Calculated properties

1. ZrCl2I2 (P2/c), neutral missing I atom, pure-element reservoirs, 30-atom supercell: DFT-LDA (remark: doubtful: it includes the strain energy of another functional's geometry) defect formation enthalpy ΔHf 2.6 eV
2. Pd6ZrLa (P4/mmm), neutral missing Pd atom (next to 8 Pd and 4 Zr), pure-element reservoirs, 32-atom supercell: OFR2 (remark: doubtful: it includes the strain energy of another functional's geometry) defect formation enthalpy ΔHf 2.3 eV
3. Co2Fe7Zr2Hf (C2): PET-OMat-S (machine-learned potential) bulk modulus K 112 GPa
4. PtIr3Ca2Si4 (C222): r²SCAN unit-cell edge length a 5.762 Å, b-axis lattice constant 5.771 Å, unit-cell edge length c 10.11 Å
5. TlSe-type GaInSe2, (100) surface, 4.0 Å thick: HSE (remark: doubtful: it includes the strain energy of another functional's geometry) surface energy 0.2 J/m²
6. Rh2Ru2Mn2SiGe (P-4m2): PBEsol+DMFT largest long-lived d-shell local moment in the paramagnetic state 3.699 Bohr magnetons, largest instantaneous d-electron local moment 3.838 Bohr magnetons
7. VGaMn3Se8 (R3m), neutral missing Se atom (next to 1 Ga and 3 Mn), calculated in a cell of 26 atoms: HISS total magnetization of the cell 26 Bohr magnetons, largest atomic spin magnetic moment 4.244 Bohr magnetons
8. Al4Ga6P8SbAs (Pm): GFN1-xTB (tight binding) bulk modulus K 68 GPa
9. Pt3BaAs (C2/c), Pd atom occupying a Pt lattice site (9-fold site), 1/18 substitution: r²SCAN DOS near EF (about ±0.4 eV) 0.441 states/eV per atom
10. ZnNi12Sb3 (P4/mmm), Ag atom occupying a Ni lattice site (site 3 of 5), 8.33% Ag-doped: GGA-PBEsol DOS near EF (about ±0.4 eV) 0.783 states/eV per atom
11. MgAs2 (Pna21): vdW-DF-cx average electron effective mass 0.47 mₑ
12. Hg3MgCa2O6 (C2/m): GGA-PBEsol cell volume per atom 16 A^3/atom
13. MoLi2NaO3F3 (R3): vdW-DF3-opt1 cell volume per atom 11 A^3/atom
14. Al3ZnRu2 (P4/mmm), (101) surface, 11.7 Å thick: HSE computed bandgap energy 0.0 eV
15. PdPt2Ca4 (R-3m), (10-11) surface, 8.3 Å thick: r²SCAN surface energy 0.9 J/m²
16. hexagonal TiB2, (10-11) surface, 12.1 Å thick: HSE work function 4.6 eV; vs measured: TiB2 (P6/mmm): work function 4.1 eV (298 K)
17. Rb2RhCo2S4 (Fmmm), Ir substituting for Co, 1 in 8: GGA-PBEsol total magnetization of the cell 10 Bohr magnetons, largest atomic spin magnetic moment 1.071 Bohr magnetons
18. Sn3Au3Sr (Pmmn), (001) surface, 9.5 Å thick: GGA-PBEsol (remark: doubtful) DOS near EF (about ±0.2 eV) 0.323 states/eV per atom
19. SnGe2C3Si2 (P1): r²SCAN Voigt–Reuss–Hill shear modulus 111.2 GPa, VRH-averaged elastic modulus E 265.3 GPa, Voigt-Reuss-Hill Poisson ratio ν_VRH 0.192, empirical Vickers hardness estimate 16.80 GPa, longitudinal wave velocity of the polycrystalline aggregate 7.520 km s⁻¹, S-wave velocity of the polycrystalline material 4.641 km s⁻¹
20. Ag2SiSeTe2 (Cmc21), (010) surface, 7.4 Å thick: r²SCAN computed minimum vertical band gap 1.357 eV
21. ZnAgRbS2 (Cmme): PET-MAD-S 1.6 (machine-learned potential) bulk modulus K 23 GPa
22. LaInO3 (P63/mmc), (11-20) surface, 7.6 Å film: MACE-MPA-0+D3(BJ) (machine-learned potential) surface energy 1.2 J/m²
23. Ti2ZrN3 (P-3m1), P atom occupying a N lattice site (site 4 of 4), 1/24 substitution: DFT-LDA (remark: doubtful: it includes the strain energy of another functional's geometry) substitutional energy 5.0 eV
24. Sn2Ti2TaSe10 (C2/m), sheet, 1L nanosheet: DFT-LDA work function 5.8 eV